1. InGa2Sb3Te9, sheet: DFT (PBEsol) (remark: doubtful: the cell and its end members may not have kept one structure) energy of mixing from InSbTe3 and GaSbTe3 as such sheets 1.222 meV/atom